| Compound | Symmetry | Method | Valence spin splitting [meV] | Valence spin splitting coefficient α [eV Å] | Conduction spin splitting [meV] | Conduction spin splitting coefficient α [eV Å] |
|---|---|---|---|---|---|---|
| Pd2OF2 | I41/amd | r2SCAN with spin–orbit coupling | 0.00 | 0.00 | 0.00 | 0.00 |
| LaBiSe3 | P21/m, No. 11 | r2SCAN with spin–orbit coupling | 0.00 | 0.00 | 0.00 | 0.00 |